Simulation summary

crystal & symmetry & method & remark & net magnetic moment μ [μ_B/atom] \\
\hline
La₅W₂O₁₂ & C2/m & r²SCAN & the magnetic order is undecided & 0.00 \\
Ta₂MoN₂ & I4/mmm & r²SCAN & - & 0.00 \\